Calculated properties

Zn₂Ga₃ScO₈ (space group R-3m), at the lattice parameters of Zn₂Ga₃AlO₈ by r2SCAN → average nearest-neighbor distance ⟨d_NN⟩ 1.946 Å, mean distance between the scandium site and the 6 closest atoms 2.046 Å
LaYO₃ (lanthanum yttriate) (space group R-3) by B3PW91 → calculated smallest valence-to-conduction band gap at the same k-point 6.232 eV
CaCuMgSi₂ (space group I-4m2) by r2SCAN (remark: without LO-TO splitting) → top zone-centre optical mode 443 cm-1
Mg₄GaNbO₈ (space group F-43m) by PBEsol → calculated energy band gap 3.56 eV
PbSiGe₄ (space group Cc) by r2SCAN → mean density of states in a window of roughly ±0.4 eV centred on E_F 0.041 states/eV per atom, max. Γ phonon freq. (computed cell) 377.8 cm-1, PbGe₂–SiGe₂ mixing energy (Imm2 endmembers as reference) 20.11 meV/atom
ScIrZn₂ (space group I4/mmm) by PET-OMAD-S (machine-learned potential) → VRH shear modulus G 61.63 GPa, E_VRH 161.6 GPa, elastic constant C11 201.4 GPa, elastic constant C12 129.2 GPa, elastic constant C13 112.4 GPa, elastic constant C33 176.7 GPa
Na₂LiN₉ (space group C2/m) by PBEsol → electron effective mass m* 1.30 m₀
Zr₂Rh₂AsP (space group P-4m2) by r2SCAN → relative permittivity ε_r (electronic contribution, averaged over directions) 15.07, long-wavelength index of refraction (isotropic average) 3.882
VCo₃Zn₂ (space group P4/mmm) by HSE06 (remark: without LO-TO splitting) → top zone-centre optical mode 297 cm-1
HfNiP (space group P-6m2), +2.4% biaxial strain in (0001), no Poisson relaxation by HSE06 (remark: without LO-TO splitting) → top zone-centre optical mode 385 cm-1
RuNi2Al2Ge (space group I4/mmm) by SevenNet-0 (machine-learned potential) → max. Γ phonon freq. (computed cell) 326.0 cm-1
Cu₂HgGeS₂Te₂ (space group Fmm2) by r2SCAN → a 8.285 Å, b-axis length 8.332 Å, cell parameter along the c axis 11.20 Å, mass per unit volume 6.180 g/cm^3, average nearest-neighbor distance ⟨d_NN⟩ 2.423 Å
IrWO₅ (space group Amm2) by r2SCAN → a 3.760 Å, b-axis length 3.922 Å, cell parameter along the c axis 12.34 Å, mass per unit volume 8.324 g/cm^3, average nearest-neighbor distance ⟨d_NN⟩ 1.886 Å
ordered Si₀.₅Ge₀.₁₂₅Sn₀.₃₇₅ (space group Pmm2), at p = 0.5 GPa by PBEsol → mean density of states in a window of roughly ±0.2 eV centred on E_F 0.050 states/eV per atom
Cs2TeCl4IBr (space group I4mm) by PBEsol → formation energy -1.31 eV atom⁻¹
Ag2FeSnS4 (space group Fmm2) by TM → total magnetic moment per atom 0.00 μB/atom
TeP2O6F2 (space group P-3), +1% biaxial strain in the (0001) plane by HSE06+BSE → electron–hole binding energy of the lowest direct excitonic state 0.855 eV, E_opt (first bright exciton) 4.195 eV, index of refraction n at a wavelength of 589 nm accounting for electron-hole attraction 1.914
Tl₂PtIBr₅ (space group I4mm) by SCAN+rVV10 → m_h* (harmonic average over directions) 0.773 m₀
SrScAu₂Ga₂ (space group P-3m1) by WC → volume per atom 21.3 Å3/atom
RhZn (space group Pm-3m) by PBEsol → mean density of states in a window of roughly ±0.2 eV centred on E_F 0.779 states/eV per atom, average Fermi velocity 4.729 10⁵ m/s, Drude ħω_p (rms average over x, y and z) 7.138 eV, ρ_0λ averaged over transport directions 7.280 10⁻¹⁶ Ω m²
MgCd₅Se₂Te₄ (space group P3m1) by AM05 → electron effective mass m* 0.08 m₀
Ga4PAsSb2 (space group Pmm2), +0.75% uniaxial strain along [010] by vdW-DF3-opt2 → softest optical mode frequency at q = 0 (negative if unstable) 55.69 cm-1
Al3PAs2 (space group I-4m2), -0.8% biaxial strain in the (110) plane by HSE06 → calculated smallest valence-to-conduction band gap at the same k-point 2.484 eV, strain energy per atom 1.162 meV/atom, mean in-plane normal stress in the tension-positive convention -1.036 GPa
CoPtSi₂ (space group Pmn2₁) by r2SCAN → λ_ep 0.260, mean free path of electrons at room temperature 10.22 nm
Ti₂MnRu (space group Fm-3m) by rMS-RPBEl → volume per atom 13.9 Å3/atom
SrCaSn₂O₆ (space group Imm2) by r2SCAN → volume per atom 12.9 Å3/atom
BaPdH₆ (space group R-3m), at the lattice parameters of SrPdH₆ by HSE06 → softest optical mode frequency at q = 0 (negative if unstable) 107.4 cm-1
Zr₂AlN₃ (space group Immm) by PBEsol → mean density of states in a window of roughly ±0.2 eV centred on E_F 0.247 states/eV per atom
TaPt (space group P4/nmm) by MS-B86bl → mean density of states in a window of roughly ±0.2 eV centred on E_F 0.449 states/eV per atom, average Fermi velocity 5.714 10⁵ m/s
K2Ba2BiSb (space group P-4m2), 2 + 2 superlattice by HSE06 → calculated energy band gap 1.44 eV
Ag₃Au₃Zn₄ (space group C2/m) by HSE06 → calculated energy band gap 0.00 eV
CGe (space group C2/m) by HISS → calculated energy band gap 1.00 eV